DFT results

Q: What does r2SCAN meta-GGA give for Ru₇₂B₂₈ (amorphous) (without spin, neighbours within 0.45 Å of the summed covalent radii) (remark: a learned potential made the glass)?
A: The mean number of B neighbours of B is 0.38, the mean number of Ru neighbours of B is 7.08, the mean number of B neighbours of Ru is 2.72 and the mean number of Ru neighbours of Ru is 10.45.